Calculated properties

* LaNb2O7Rb2 (space group Cmcm, orthorhombic), crystal structure from r²SCAN, lattice constants ordered c < b < a: r2SCAN meta-GGA average Fermi velocity 5.71 ×10⁵ m/s
* the reaction Ni(dmap)* → Ni* + dmap* on Al/Ni-terminated NiAl(110), dmap: 1-dimethylamino-2-propoxide: harmonic transition-state theory on rev-vdW-DF2 (remark: this method missed its lab check on barriers) log10(k1/s⁻¹), forward step, T = 200 °C 4.9, log10(k1/s⁻¹), forward step, T = 300 °C 6.4, log10(k1/s⁻¹), forward step, T = 400 °C 7.4, log₁₀(k_−1/s⁻¹), reverse step, per site with θ = 1 for each reacting adsorbate, T = 300 °C 10.7
* pristine CoSi2(111) terminated by a complete Si–Co–Si triple layer, Cl atom (bonded to Zr; one of 2 alike) of intact adsorbed ZrCl4, at a coverage of 0.91/nm²: r²SCAN ΔSCF on r²SCAN+rVV10 geometries (remark: its lab check passed, but had no case like this; at best metastable, as a reacted form is lower) Cl 2p3/2 XPS peak position on a Fermi-referenced binding-energy scale calibrated with one measured line 198.07 eV
* F adatom defect on a suspended 1T-ZrSe2 monolayer: dielectric-dependent range-separated hybrid r²SCAN (remark: depends on the cell's size; the same atoms are lower as another defect; a charge is only barely stable; such values missed their lab check) trap level Et − Ev (+1/0) 0.01 eV, trap depth Ec − Et (+1/0) 1.81 eV, charge-state transition energy E(+1/0) on the absolute vacuum scale -6.49 eV
* SbMe3 adsorbed on hydroxylated α-Al2O3(0001), with 15.3 bridging OH per nm², molecular adsorption, coverage 0.73 nm⁻²: rev-vdW-DF2//r²SCAN+rVV10 (remark: not checked against measurements) energy of adsorption, negative when adsorption is favorable -0.50 eV
* InGaZnO4 (amorphous, quench rate = 270 K/ps), O atom (bonded to 3 In and 1 Zn at 2.08 to 2.24 Å), defect-free, melt-quenched sample 2: LAK on r²SCAN geometries (remark: such values missed their lab check; a learned potential made the glass) ¹⁷O quadrupolar coupling constant C_Q 3.42 MHz
* a free-standing (110) film of 4 cation layers cut from tetragonal (P42/nmc) HfO2, indexed on a 3.6 × 3.6 × 5.2 Å cell, in-plane lattice relaxed, with areas as cut, bare, held to its symmetry: one-shot HSE06 on r²SCAN+rVV10 orbitals and geometries (remark: not checked against measurements) energy of the uncleaved crystal above the bulk monoclinic phase (space group P21/c) 155.5 meV per cation
* a-In2O3, O atom (bonded to 3 In at 2.06 to 2.08 Å), defect-free, melt-quenched sample 2: r2SCAN meta-GGA (remark: such values missed their lab check; a learned potential made the glass) ¹⁷O quadrupolar coupling constant C_Q 5.04 MHz, EFG asymmetry parameter η 0.66
* silicon (100) surface (2×1) whose dimers each carry one hydrogen atom and one OH group, with all the groups on the same side of the row, Mo atom (in ClMoO2; bonded to 2 O and Cl, and to O of the surface) of the adsorbed product of the step O-H* + MoO2Cl2 → O-MoO2Cl* + HCl, at a coverage of 0.85/nm²: HSE06 ΔSCF on r²SCAN+rVV10 geometries (remark: its lab check passed, but had no case like this; its calibration, in a metal, may not carry over; the product may have lower forms; less sure, as electrons probably drifted into a level that the hole pulls down; functionals disagree widely; less sure for a transition metal in a compound) Mo 3d5/2 XPS binding energy referred to the vacuum level of the surface before adsorption and calibrated to a single measured peak 237.07 eV
* hydroxylated m-ZrO2(-111) slab carrying 4.5 bridging OH per nm², reaction [C4H9O]* + Ru(tmm)(CO)3 → [C4H9O]Ru(tmm)(CO)2* + CO (Ru(tmm)(CO)3 = tricarbonyl(trimethylenemethane)ruthenium) at a full inhibitor layer of butanal (bound by butanal + H* → C4H9O*; 3.0 per nm²), less one molecule per cell,, 1.33 nm² surface unit cell, gas-phase pressure of 10 Pa: transition-state theory on rev-vdW-DF2//r²SCAN+rVV10 (remark: not checked against measurements; an unconfirmed saddle; with estimated vibrations) lg(k/s⁻¹) for the reaction starting from the adsorbed state, 250 °C -6.3
* MoSe2 (bottom)/WSSe (top) bilayer with stacking sequence AbA CbC and Se-W-S planes in ascending order, sites labeled bottom to top, uppercase for anions and lowercase for cations, strained to the same lattice parameter: rev-vdW-DF2 with spin-orbit coupling (remark: not checked against measurements) energy of the valence band top at K measured from the vacuum level above -5.820 eV, contribution of layer 1 from the bottom to the valence band maximum 1 %, contribution of layer 2 from the bottom to the valence band maximum 99 %, EC − E_vac,top at 0.55 of the Γ→K path -4.728 eV, layer-resolved CBM weight (layer 1, numbered bottom to top) 80 %, layer-resolved CBM weight (layer 2, numbered bottom to top) 20 %
* GeSi3 (space group P-4m2, tetragonal), Mo_Ge defect, ordered phase of the alloy: DD-RSH-CAM (remark: this method missed its lab check) only stable charge state q 0.00 e